Simulation summary

With PBE (216 sites), we obtain for the NV⁻ center in 3C-SiC with three Sn atoms at back sites under (−0.1, −0.1, −1)% strain an axial ZFS parameter of 1048 MHz, a contact hyperfine parameter a for ¹³C on site C1 of 78.4 MHz and a ¹³C hyperfine dipole–dipole term b at the C1 position of 20.5 MHz.